Computed values

| crystal | space group | theory | net spin moment [μB/atom] |
|---|---|---|---|
| Ba2Nb5O9 | P4/mmm, no. 123 | PBE | 0.00 |
| N2O2ThW | I4_1, no. 80 | r2SCAN+rVV10 | 0.00 |